Computed values

When the Si(001) surface with 1 added N and 3 added O (configuration 389457) is calculated with r²SCAN, the ΔE vs. initial structure is -5.21 eV.